r2SCAN with a full core hole gives a hydroxyl's O at interstitial H (charge +1) in amorphous 2:3:1 indium-gallium-zinc oxide (remark: such values missed their lab check; a learned potential made the glass; some sites aren't minima in HSE06; some sites include a lasting rearrangement of the glass) a shift of the centroid of the O K-edge absorption (relative to the same atom without the defect, mean over 34 sites) of 0.93 eV, a shift of the centroid of the O K-edge absorption (relative to the same atom without the defect, lowest of 34 sites) of 0.42 eV, a shift of the centroid of the O K-edge absorption (relative to the same atom without the defect, highest of 34 sites) of 1.58 eV, a scatter (1σ) of the shift of the centroid of the O K-edge absorption (over 34 sites) of 0.28 eV, a shift of the centroid of the O K-edge absorption (relative to the same atom without the defect, mean over the 4 sites where it's bonded to 2 Ga) of 0.92 eV and a shift of the centroid of the O K-edge absorption (relative to the same atom without the defect, mean over the 3 sites where it's bonded to 2 In and 1 Zn) of 1.11 eV.

LAK with a full core hole on r2SCAN geometries gives the O atom (of those within 4 Å) whose 1s level changes most at an O vacancy (charge +2) in amorphous InGaZnO4 (cooled at 270 K/ps) (remark: such values missed their lab check; a learned potential made the glass; some sites aren't minima in HSE06; some sites include a lasting rearrangement of the glass) a shift of the centroid of the O K-edge absorption (relative to the same atom without the defect, mean over the 6 sites where it's bonded to 1 In and 2 Ga) of -0.19 eV and a shift of the centroid of the O K-edge absorption (relative to the same atom without the defect, mean over the 5 sites where it's bonded to 1 In, 1 Ga and 2 Zn) of -0.05 eV.